DFT results

bare (10-10) facet of hexagonal wurtzite ZnO, F atom (in F5Mo; bonded to Mo; F-Mo 1.83 Å) of reacted MoF6 (split into F5MoO (with O from the slab, on Zn) and F (on Zn)), surface concentration Γ = 0.75 nm⁻² by r2SCAN on r2SCAN+rVV10 geometries (remark: other products may be lower; less sure, as electrons probably drifted into a level that the hole pulls down) → q_Bader(F) with the core hole (hole charge included) 0.07 e, number of electrons gained by the adsorbate on core-hole formation from Bader analysis, which overestimates the charge transfer 0.28